Computed values

DFT (PBE) gives the (11-20) surface of Zn2STe [R3m] (4.0 Å film) (remark: doubtful: it includes the strain energy of another functional's geometry) a γ_surf of 0.19 J/m2.
PET-OMat-S (machine-learned potential) predicts that a (11-20)-oriented surface of In2Al3As4Sb [R3m, #160] (6.4 Å film) has a γ_surf of 0.54 J/m2.
DFT (PBEsol) gives the (11-20) surface of Ga4AlP5 [R3m] (5.8 Å film) a γ_surf of 0.95 J/m2.
r2SCAN meta-GGA predicts that the (110) surface of TiNbRu2 [P4/mmm] (6.5 Å film) has a γ_surf of 2.46 J/m2.
optB88-vdW predicts that a (110)-oriented surface of Ca2Ti2MnO8 [C2/m, #12] (10.4 Å film) (remark: doubtful: it includes the strain energy of another functional's geometry) has a γ_surf of 1.15 J/m2.
DFT (PBE) gives a (110)-oriented surface of Ca3BN3 [P4/mmm, #123] (7.6 Å film) a γ_surf of 0.58 J/m2.
DFT (PBEsol) gives the (010) surface of Fe3Co [Cmmm] (4.0 Å film) (remark: doubtful: it includes the strain energy of another functional's geometry) a γ_surf of 3.31 J/m2.
r2SCAN meta-GGA predicts that a (11-20)-oriented surface of HfZrVN3 [P3m1, #156] (7.9 Å film) (remark: doubtful: it includes the strain energy of another functional's geometry) has a γ_surf of 2.59 J/m2.
PET-OMAD-S (machine-learned potential) predicts that a (11-20)-oriented surface of SnAl2 [P6222, #180] (11.2 Å film) has a γ_surf of 0.58 J/m2.
PET-MAD-S 1.6 (machine-learned potential) gives the (10-10) surface of wurtzite AlP [P63mc] (10.0 Å film) a γ_surf of 0.89 J/m2.
r²SCAN+SOC predicts that a (11-20)-oriented surface of GeSb2Se2Te2 [R-3m, #166] (8.5 Å film) (remark: doubtful: it includes the strain energy of another functional's geometry) has a γ_surf of 0.15 J/m2.
PW91 gives a (010)-oriented surface of BaSbBr [Fdd2, #43] (7.7 Å film) a γ_surf of 0.30 J/m2.
DFT-LDA gives a (010)-oriented surface of CaPtGa [Pnma, #62] (6.6 Å film) (remark: doubtful: it includes the strain energy of another functional's geometry) a γ_surf of 1.30 J/m2.
DFT (PBE) gives a (110)-oriented surface of cubic lanthanum oxyfluoride [F-43m, #216] (6.1 Å film) a γ_surf of 0.72 J/m2.
EAM (force field) predicts that a (10-10)-oriented surface of Al2Cu [P-3m1, #164] (12.3 Å film) has a γ_surf of 1.24 J/m2.
DFT-LDA predicts that a (11-20)-oriented surface of MgBi [P-6m2, #187] (3.6 Å film) (remark: doubtful: it includes the strain energy of another functional's geometry) has a γ_surf of 0.46 J/m2.